Computed values

Calculations on an O atom (neighbours Ga at 1.79 Å (which has 4 O), In at 2.09 Å (6 O); 3.47 Å from the defect) at an O vacancy (charge +2; the missing O was bonded to 1 In, 1 Ga and 1 Zn; nearest metals In at 2.8 Å, Zn at 2.9 Å, Ga at 3.1 Å, In at 3.3 Å and Ga at 3.5 Å) in In-Ga-Zn oxide (amorphous, 2:3:1 metal atomic ratio) with r2SCAN with a full core hole (remark: such values missed their lab check; a learned potential made the glass; includes a lasting rearrangement of the glass) yield a shift of the onset of the O K-edge absorption (relative to the same atom without the defect) of 0.04 eV and a shift of the centroid of the O K-edge absorption (relative to the same atom without the defect) of 0.22 eV.